DFT results

[transition-state theory on r2SCAN+rVV10] Si0.5Ge0.5(100)-(2×1), with one H on each dimer atom, etch step (*Si)2(*SiH)GeF + HF(g) + H2O(g) → (*Si)2GeF2 + *SiH2 + H2O(g) (HF breaking the Ge-Si dimer bond, with H2O as the proton's relay), at a site where one Ge atom starts bonded to F at 1.76, Si at 2.40, Si at 2.41, Si at 2.45 Å, 1.22 nm² cell (remark: this method missed its lab check on barriers; one random arrangement of the alloy): log10 of the rate constant of crossing the barrier in s⁻¹ (from the adsorbed state, 25 °C) = -12.3, log10 of the rate constant of crossing the barrier in s⁻¹ (from the adsorbed state, 250 °C) = -2.0, log10 of the rate constant of crossing the barrier in s⁻¹ (from the adsorbed state, 600 °C) = 3.4
[transition-state theory on HSE06-D3(BJ)//r2SCAN+rVV10 with a CCSD(T) cluster correction] SiO2 (amorphous, OH surface density 4.1/nm²), etch step (*O)2Si(OH)2 + H2O(g) + NH3(g) → (*O)Si(OH)3 + *OH + NH3(g) (H2O breaking the Si-O back bond, with NH3 as the proton's relay; once the site has reacted with 1 H2O), at the Si that starts bonded to O at 1.61, O at 1.63, O at 1.63 and O at 1.63 Å, whose 1.63 Å bond breaks, 1.45 nm² cell (remark: r2SCAN+rVV10 missed its lab check on barriers; a higher saddle may lie on the way; one patch of a glass that a learned potential made; one site of one small amorphous model; the products lie above the transition state; the surface is metastable, as it has a lower form): log10 of the rate constant of crossing the barrier in s⁻¹ (from the adsorbed state, 25 °C) = -9.2, log10 of the rate constant of crossing the barrier in s⁻¹ (from the adsorbed state, 250 °C) = -0.1, log10 of the rate constant of crossing the barrier in s⁻¹ (from the adsorbed state, 600 °C) = 4.8
[transition-state theory on r2SCAN+rVV10] clean Si(111)-(2×2) with adatoms, reaction SiH3CH3(g) → SiH2CH3* + H* (dissociative adsorption; SiH2CH3 goes to the Si rest atom and H to the Si adatom) at an adatom and the nearest rest atom (bare Si and bare Si), 1.54 nm² cell (remark: this method missed its lab check on barriers): log10 of the rate constant of crossing the barrier in s⁻¹ (from the adsorbed state, 800 °C) = 8.3
[transition-state theory on RPBE//r2SCAN+rVV10] β-Si3N4(0001), surface coverage 6.0 NH2 nm⁻² and 6.0 NH nm⁻², reaction N-TaCl4* + NH3 → N-TaCl3(NH2)* + HCl (co-reactant's ligand exchange; following N-H* + TaCl5 → N-TaCl4* + HCl; the grafted Ta is bonded to one N of the surface; one surface proton has also moved), 1.50 nm² cell (remark: r2SCAN+rVV10 missed its lab check on barriers; the products lie above the transition state; the saddle may be that of another motion): log10 of the rate constant of crossing the barrier in s⁻¹ (from the adsorbed state, 300 °C) = 3.3, log10 of the rate constant of crossing the barrier in s⁻¹ (from the adsorbed state, 400 °C) = 4.5